DFT results

r2SCAN predicts that the Mg_Ga–Va_O pair in monoclinic Ga2O3 has an association energy (positive = bound) for (Mg_Ga-Va_O) (q = +1) from Mg_Ga (q = -1) + Va_O (q = +2) of 0.82 eV and an association energy (positive = bound) for (Mg_Ga-Va_O) (q = -1) from Mg_Ga (q = -1) + Va_O (q = 0) of 0.27 eV.